Calculated properties

formula & system & functional & remark & net GPC (Mo, 400 °C) [atoms/nm²] \\
\hline
thermal atomic layer deposition of Mo on Mo(110) from Mo(CH2CHCH2)4 and N2O, with Mo(CH2CHCH2)4 dosed first & doses: 10 Pa for 2 s then 100 Pa for 10 s, with 5 s purges & a mean-field microkinetic model on optB88-vdW//rev-vdW-DF2 (worse than guessing on published processes) & this model missed its lab check; the precursor already loosens a ligand as it lands; the model has no sink for the precursor's carbon, so any that stays limits growth; saturation is unsure, as dense layers rebuild the surface; self-limited growth & 0.89 \\